* intermetallic Sc3CuAl3 in Imm2: r2SCAN mean atoms-in-molecules (AIM) basin volume for Sc 12.9 Å^3, mean atoms-in-molecules (AIM) basin volume for Cu 23.6 Å^3, mean atoms-in-molecules (AIM) basin volume for Al 23.0 Å^3